We ran DFT-r2SCAN on NpV₂PoO₈ (No. 44) and found that its E_form is -2.5 eV per atom.
We ran DFT-r2SCAN on Li₂BiO₃ (No. 5) and found that its total magnetic moment per atom is 0.0 μ_B/atom.
When LiEu2CuSb2 (Pmma) is calculated with DFT-r2SCAN, the mass density is 6.74 g/cm3, the signed distance to the hull of all other phases (positive above) is 27 meV/atom, the cohesive energy is 3.44 eV per atom and the total DOS at the Fermi energy is 0.16 per eV per atom.
When VF₂ (vanadium(II) fluoride) (No. 136) is calculated with r2SCAN+U, the largest local moment is 2.28 μB, the magnetisation μ_0M is 0.00 T and the energy by which FM order is favored over the best competing order is -4 meV per magnetic atom.